Computed values

* the reaction TiCl4* + SiI3* → TiCl3* + SiClI3* on Si-terminated C54-TiSi2(111): optB88-vdW//rev-vdW-DF2 (remark: this method puts whole depositions too far uphill) reaction energy (each species adsorbed separately) 0.80 eV